Calculated properties

Be₁₂BC₅ (P-3m1) by DFT-PBEsol => shear modulus G 210 GPa, elastic modulus (E) 463 GPa